According to r2SCAN, a neutral Ni vacancy (V_Ni) (next to 6 Au and 6 Ni) in Ni7Au2 in P-31m, no. 162 (supercell of 27 atoms) (remark: doubtful) has a total spin moment per cell of 15.16 μ_B.